{"compound": "H-capped (001) face of silicon with 2×1 periodicity", "system": "cell's unreacted Si-H bonds (14, held in place) around the step H* + H* → H2(g) (with one atom from each of two neighbouring top atoms that aren't dimerised (SiH-H and SiH-H); each site atom also has an outer H), cell area 2.4 nm²", "method": "PBEsol Born charges", "remark": "not checked against measurements; rough, from few k-points", "pre-reaction IR intensity summed over their stretching modes, with the field perpendicular to the surface [km/mol]": 184}
{"compound": "dried amorphous SiO2, with strained, exposed Si and 1.4 free OH per nm²", "system": "cell's unreacted O-H bonds (1, held in place) around the step O-H* + HfCl4 → O-HfCl3* + HCl, 1.5 nm² cell", "method": "PBEsol Born charges", "remark": "not checked against measurements; one small patch, and a learned potential made the glass; the product may have lower forms; rough, from few k-points", "summed IR stretch intensity (after the step, E ⊥ surface) [km/mol]": 0.0}
{"compound": "Ge(100)-(2×1):H,OH (one of each per dimer, OH at the same end of every dimer in a row)", "system": "cell's unreacted Ge-H bonds (4, held in place) around the step O-H* + Hf(NEtMe)4 → O-Hf(NEtMe)3* + HNEtMe, cell area 1.3 nm²", "method": "PBEsol Born charges", "remark": "not checked against measurements; rough, from few k-points", "pre-reaction IR intensity summed over their stretching modes, with the field perpendicular to the surface [km/mol]": 77}
{"compound": "AlN(10-10) surface with each top-layer Al capped by one NH2 and each top-layer N by one H", "system": "cell's unreacted N-H bonds (11, held in place) around the step N-H* + Hf(NEtMe)4 → N-Hf(NEtMe)3* + HNEtMe, cell area 0.9 nm²", "method": "PBEsol Born charges", "remark": "not checked against measurements; rough, from few k-points", "pre-reaction IR intensity summed over their stretching modes, with the field perpendicular to the surface [km/mol]": 116}